Calculations on CrTaNbC3 [P3m1] with MACE-MPA-0 (machine-learned potential) yield a minimum optical phonon frequency ω_min at the Γ point (imaginary modes negative) of 97.59 cm^-1.

Calculations on Zr6Al2CO [C2/m] with DFT-PBEsol yield a density of states within about 0.2 eV of the Fermi energy of 0.634 states/eV per atom.

Calculations on Cd8SSe4Te3 [P3m1] with r2SCAN0 yield a theoretical Eg (direct) of 1.700 eV.

Calculations on B1 AgCl with DFT (LDA) yield a theoretical Eg (direct) of 3.143 eV. In the lab, it shows a smallest direct gap of 5.15 eV.